Compound, Symmetry, Case, Theory, Remark, Result
Ag3NaS2Se2Zr, Cmm2, -, PBEsol, -, static dielectric constant 8
HgS2Zn, -, "(100) film, film thickness ~10 Å, plane indexed on the ordered lattice, Te replacing the outermost S atoms", LDA, -, ionization energy 5.6 eV
Al3Cu2HfNiSc2, Amm2, "(010) face, film 17.9 angstroms in thickness", HSE06, -, work function 3.6 eV
Cu6Pt, R-3, "(10-11) face, film 12.9 angstroms in thickness", PET-OMAD-S (machine-learned potential), -, surface energy 1.9 J/m²
MoN, Pm-3m, "neutral missing nitrogen atom, 24-atom supercell", r2SCAN, -, density of states within about 0.4 eV of the Fermi level 0.429 states/eV per atom
Hg2SeTe3Zn2, P3m1, "(11-20) face, film 6.6 angstroms in thickness", HSE06, -, calculated smallest direct gap 2.143 eV
LaRhSn2, Cmcm, "(001) face, film 4.6 angstroms in thickness", r2SCAN, -, work function 4.0 eV
CuGaPd2Sc4, R-3m, "neutral antisite copper on the gallium sublattice, 32-atom supercell, referenced to the pure elements", r2SCAN+SOC, -, formation energy 0.8 eV
CN, Pnnm, "gallium-for-carbon substitution, 1 in every 32 substituted", LDA, doubtful: it includes the strain energy of another functional's geometry, substitution energy 4.5 eV
GaIrV6, Pm-3, "neutral antisite vanadium on the iridium sublattice, 32-atom supercell, referenced to the pure elements", PET-OMAD-S (machine-learned potential), -, formation energy 2.2 eV
CaLa2O4RhS2, P-1, -, r2SCAN, -, mean distance from S to its nearest neighbour 2.361 Å
CdHg5S6, P1, "bismuth-for-cadmium substitution, 1 in every 4 substituted", HSE06+D3(BJ), -, calculated widest gap near the Fermi level 1.916 eV; calculated gap between filled and empty levels 0.000 eV